Computed values

MgPdO₃ (R3c, rhombohedral) was studied in r2SCAN, where its incompressibility equals 187 GPa.
Within r2SCAN, La₆N₃SeS₂ (C2/m, monoclinic) is found to have an incompressibility of 100 GPa.
Sr₃Ag₄Si₄ (Immm, orthorhombic) was studied in r2SCAN, where its incompressibility equals 64 GPa.
La₃Ni₂Sn₃ (Cmcm, orthorhombic) was studied in r2SCAN, where its incompressibility equals 70 GPa.
Within r2SCAN, HfRuIrGa (F-43m) is found to have an incompressibility of 232 GPa.
Within r2SCAN+U, CoPtF₆ (P3̄1c, trigonal) is found to have an incompressibility of 60 GPa.
Within r2SCAN, Y₈GeP₃S₄ (R3̄m, rhombohedral) is found to have an incompressibility of 89 GPa.
Within r2SCAN, Cu₃FeSe₄ (Pmn2₁, orthorhombic) is found to have an incompressibility of 71 GPa.